First-principles data

Formula, Space group, Theory, Result
La₂Sc₂Bi₂P, #139, DFT (r2SCAN), cell parameter a 4.894 Å; c lattice constant 16.86 Å
SrPd₂P₄, #139, DFT (r2SCAN), cell parameter a 6.927 Å; c lattice constant 5.656 Å; D_calc 5.193 g/cm³; ⟨d_NN⟩ 2.386 Å; average bond length from P to its 4 closest atoms 2.282 Å